Simulation summary

crystal; system; method; remark; passivation reaction energy (negative if exothermic) exchanging atoms with Ge and α-Ga (Fermi level at mid-gap of In0.5Ga0.5As) [eV]
a Ga dangling bond (backed by three As) with Ge in place of the Ga near the interface of Al2O3 on In0.5Ga0.5As(110); 0.8 Å into the In0.5Ga0.5As from interface 2, the lower (110) face of In0.5Ga0.5As against Al2O3; r²SCAN; "one site in one model; not checked against measurements"; 0.95